Calculated properties

Task: estimate the r2SCAN+rVV10 result for La-doped polar orthorhombic Hf0.25Zr0.75O2 (Pca2₁) with La on 6.25% of cation sites and charge-compensating vacancies on 1.56% of O sites (0 GPa, one Zr23Hf7La2O63 quasirandom supercell, spatially uniform +P to −P switching, cross-plane oxygen motion through Pbcm) (remark: this method missed its lab check; real films switch at far lower fields).
Answer: intrinsic E_c from the steepest slope of the path (forward) 15.7 MV/cm and backward intrinsic coercive field (maximum-slope estimate from the switching path) 14.8 MV/cm